Computed values

compound & symmetry & method & electronic DOS in a window of about ±0.4 eV centered on the Fermi energy [states/eV per atom] & VRH shear modulus G [GPa] & Young's modulus (Voigt–Reuss–Hill average) [GPa] & elastic constant C11 [GPa] & elastic constant C12 [GPa] & elastic constant C13 [GPa] \\
\hline
Hf4ZrTiSn2 & I4/mmm & PBEsol & 1.147 & 46.37 & 123.0 & 205.6 & 40.87 & 104.9 \\